crystal & symmetry & system & theory & result \\
\hline
Pt4ZrSTe9 & Cm & - & DFT (r2SCAN) & DOS near E$_{F}$ (about ±0.4 eV) 0.242 states/eV per atom \\
Ta$_{2}$IrNi$_{8}$ & C2/m & +1.5% equibiaxial strain in (001), other strain components zero & DFT (PBEsol) & DOS near E$_{F}$ (about ±0.4 eV) 1.061 states/eV per atom; E(ε) − E(0) 9.307 meV atom⁻¹; mean in-plane stress (negative in compression) 7.947 GPa \\
AgCrTeF2 & P4/mmm & spins parallel & DFT (PBEsol) & DOS near E$_{F}$ (about ±0.4 eV) 0.273 states/eV per atom; spin polarization P close to the Fermi level 62.26 %; highest spin magnetic moment among all atomic sites 3.198 μB \\
CrPd$_{6}$In & P4/mmm & uniaxially strained by +0.5% along [100] & GAM & DOS near E$_{F}$ (about ±0.4 eV) 0.892 states/eV per atom; highest spin magnetic moment among all atomic sites 3.290 μB \\
WSn3S6Se2 & Pm & - & DFT-LDA & DOS near E$_{F}$ (about ±0.4 eV) 0.210 states/eV per atom \\
MnGe & P6/mmm & no spin & DFT-LDA & DOS near E$_{F}$ (about ±0.4 eV) 1.427 states/eV per atom; total energy relative to the ferromagnetically initialized calculation 201.5 meV per Mn atom \\
WSe$_{3}$ & C2/m & - & TASK & DOS near E$_{F}$ (about ±0.4 eV) 0.481 states/eV per atom \\
Hf2TaSnS8 & P3m1 & - & r²SCAN+rVV10 & DOS near E$_{F}$ (about ±0.4 eV) 0.207 states/eV per atom; isotropic shear modulus μ (Hill approximation) 26.99 GPa; E$_{Hill}$ 66.10 GPa; c$_{11}$ 151.8 GPa; c$_{12}$ 34.26 GPa; c$_{13}$ 9.77 GPa \\